We ran DFT-r2SCAN on the (0001) face of Fe$_{9}$Zn in R-3m and found that its work function Φ is 4.3 eV.
We ran DFT-r2SCAN on the (311) face of YZrRh$_{2}$ in Fm-3m and found that its work function Φ is 3.1 eV.